Simulation summary

According to DFT-r2SCAN, RhPtCuZn [F$\bar{4}$3m] has an interband imaginary permittivity ε″ at 3 eV of 13 and an interband imaginary permittivity ε″ at 5 eV of 5.4.